orthorhombic SnGa2GeS6 in Fdd2, #43, using the r2SCAN-rVV10 relaxed structure
functional: LC-ωPBE
theoretical lowest direct bandgap: 6.95 eV